Simulation summary

Crystal; System; Functional; Remark; Result
gallium zinc oxide (amorphous, 1 Ga per 5 Zn); "Zn atom (bonded to 3 O; to 4 O without the defect; 2.38 Å from the defect) at an O vacancy holding one H (charge +1; as H on metal; the missing O was bonded to 1 Ga and 3 Zn; nearest metals Zn at 1.9 Å, Ga at 2.0 Å, Zn at 2.0 Å, Zn at 2.4 Å and Zn at 3.1 Å)"; HSE06 on r2SCAN geometries; "such values missed their lab check; a learned potential made the glass"; ⁶⁷Zn quadrupole coupling C_Q (eQV_zz/h) 47.2 MHz
amorphous In-Ga-Zn-O (In:Ga:Zn = 2:1:3); "Zn atom (bonded to 4 O; 3.42 Å from the defect) at an O vacancy (charge 0; the missing O was bonded to 2 In and 2 Zn; nearest metals In at 1.6 Å, Zn at 1.8 Å, In at 2.3 Å, Zn at 2.5 Å and Zn at 3.4 Å)"; HSE06 on r2SCAN geometries; "such values missed their lab check; a learned potential made the glass"; ⁶⁷Zn quadrupole coupling C_Q (eQV_zz/h) 18.6 MHz
amorphous In-Zn oxide (In:Zn = 1:2); "Zn atom (bonded to 4 O; 3.39 Å from the defect) at an O vacancy (charge 0; the missing O was bonded to 1 In and 3 Zn; nearest metals Zn at 1.5 Å, Zn at 1.7 Å, Zn at 1.8 Å, In at 2.8 Å and In at 2.9 Å)"; HSE06 on r2SCAN geometries; "such values missed their lab check; a learned potential made the glass"; ⁶⁷Zn quadrupole coupling C_Q (eQV_zz/h) 16.7 MHz
amorphous In-Ga-Zn-O (In:Ga:Zn = 3:1:2); "Zn atom (bonded to 4 O; 2.74 Å from the defect) at interstitial H (charge +1; as a hydroxyl; nearest metals Zn at 2.4 Å, In at 2.5 Å, Zn at 2.7 Å, In at 2.8 Å and Ga at 2.8 Å)"; DFT (r2SCAN); "such values missed their lab check; a learned potential made the glass"; "⁶⁷Zn quadrupole coupling C_Q (eQV_zz/h) 32.7 MHz; quadrupole asymmetry parameter η 0.84"
amorphous Ga-Zn oxide (Ga:Zn = 1:2); Zn atom (bonded to 4 O at 1.91 to 2.08 Å), defect-free, quenched sample 6; HSE06 on r2SCAN geometries; "such values missed their lab check; a learned potential made the glass"; ⁶⁷Zn quadrupole coupling C_Q (eQV_zz/h) 22.8 MHz
amorphous In-Ga-Zn-O (In:Ga:Zn = 3:2:1); Zn atom (bonded to 5 O at 1.90 to 2.18 Å), defect-free, melt-quenched sample 8; DFT (r2SCAN); "such values missed their lab check; a learned potential made the glass"; "⁶⁷Zn quadrupole coupling C_Q (eQV_zz/h) 8.8 MHz; quadrupole asymmetry parameter η 0.38"
amorphous In-Ga-Zn-O (In:Ga:Zn = 5:1:6); Zn atom (bonded to 4 O at 1.94 to 2.07 Å), defect-free, melt-quenched sample 7; HSE06 on r2SCAN geometries; "such values missed their lab check; a learned potential made the glass"; ⁶⁷Zn quadrupole coupling C_Q (eQV_zz/h) 27.3 MHz
amorphous In-Ga-Zn-O (In:Ga:Zn = 1:1:4); Zn atom (bonded to 5 O at 1.93 to 2.40 Å), defect-free, melt-quenched sample 5; DFT (r2SCAN); "such values missed their lab check; a learned potential made the glass; the sign means little, as η is near 1"; "⁶⁷Zn quadrupole coupling C_Q (eQV_zz/h) 20.7 MHz; quadrupole asymmetry parameter η 0.96"
amorphous In-Ga-Zn-O (In:Ga:Zn = 1:3:6); Zn atom (bonded to 4 O at 1.92 to 2.18 Å), defect-free, melt-quenched sample 6; DFT (r2SCAN); "such values missed their lab check; a learned potential made the glass"; "⁶⁷Zn quadrupole coupling C_Q (eQV_zz/h) 24.2 MHz; quadrupole asymmetry parameter η 0.19"
gallium zinc oxide (amorphous, 1 Ga per 1 Zn); "Zn atom (bonded to 4 O; 2.44 Å from the defect) at an O vacancy holding one H (charge -1; as H on metal; the missing O was bonded to 1 Ga and 3 Zn; nearest metals Zn at 1.7 Å, Ga at 1.7 Å, Zn at 1.8 Å, Zn at 2.1 Å and Zn at 3.7 Å)"; DFT (r2SCAN); "such values missed their lab check; a learned potential made the glass; it may ionize in a larger cell; metals trap two of the electrons"; "⁶⁷Zn quadrupole coupling C_Q (eQV_zz/h) 10.7 MHz; quadrupole asymmetry parameter η 0.68"
indium zinc oxide (amorphous, 1 In per 5 Zn); "Zn atom (bonded to 4 O; 3.70 Å from the defect) at interstitial H (charge -1; as a hydroxyl; nearest metals Zn at 2.5 Å, Zn at 2.5 Å, Zn at 2.6 Å, Zn at 2.7 Å and In at 2.9 Å)"; DFT (r2SCAN); "such values missed their lab check; a learned potential made the glass; it may ionize in a larger cell; metals trap two of the electrons, and in HSE06 such forms are almost never as stable as charge +1; includes a lasting rearrangement of the glass"; "⁶⁷Zn quadrupole coupling C_Q (eQV_zz/h) -23.2 MHz; quadrupole asymmetry parameter η 0.53"
gallium zinc oxide (amorphous, 2 Ga per 1 Zn); "Zn atom (with a share of the trapped electrons; neighbours O at 1.90, 2.01 and 2.46 Å; nearest metal Ga at 2.36 Å; 2.55 Å from the defect) at interstitial H (charge -1; as a hydroxyl; nearest metals Ga at 2.4 Å, Zn at 2.5 Å, Zn at 2.6 Å, Zn at 2.6 Å and Ga at 2.7 Å)"; HSE06 on r2SCAN geometries; "such values missed their lab check; a learned potential made the glass; metals trap two of the electrons; includes a lasting rearrangement of the glass"; "⁶⁷Zn quadrupole coupling C_Q (eQV_zz/h) 40.0 MHz; quadrupole asymmetry parameter η 0.64"